Simulation summary

ScAl3 [Pm-3m, No. 221], random substitution of scandium by tantalum, Sc-site fraction 23%, overall site fraction 5.8/100 / DFT-PBEsol / minimum Ta–Ta nearest-neighbor distance 4.04 Å / minimum Ta–Sc nearest-neighbor distance 3.97 Å / minimum Ta–Al nearest-neighbor distance 2.78 Å / minimum Sc–Sc nearest-neighbor distance 4.00 Å / minimum Sc–Al nearest-neighbor distance 2.84 Å / minimum Al–Al nearest-neighbor distance 2.77 Å